Crystal & Symmetry & Theory & Result \\
\hline
MnCo2Ni & Fm-3m & DFT-r2SCAN & largest atomic moment 3.26 μB; magnetisation 1.94 T; size of the spin polarisation at Fermi level 70 %; lead of parallel spins over the best other order 132 meV per magnetic atom \\
InGa2AlBi2Sb2 (11-23) surface & R3m, No. 160 & DFT-r2SCAN & surface energy 0.57 J/m2 \\